Calculated properties

When the reaction O-SiMe2Cl* + O3 → O-SiMeCl(OOOMe)* (oxidant's insertion; following O-H* + SiMe2Cl2 → O-SiMe2Cl* + HCl; the grafted Si is bonded to one O of the surface) on SiO₂(101) surface (α-cristobalite) bearing 4.9 OH/nm² as single silanols (A = 1.63 nm² per surface cell) is calculated with r2SCAN+rVV10 (remark: not checked against measurements), the adsorption energy before reaction (negative if bound) is -0.10 eV, the product energy referenced to the separated reactants is -2.86 eV and the reaction energy at the most stable site found, from separated reactants to product is -2.92 eV.